## Sc₂Pd₂CuAu (Amm2, No. 38)
r2SCAN results
density of states within about 0.2 eV of the Fermi level: 0.562 states/eV per atom

## Zr2Ir3In2 (R-3m)
HSE06 results
remark: without LO-TO splitting
highest zone-center phonon: 213 cm-1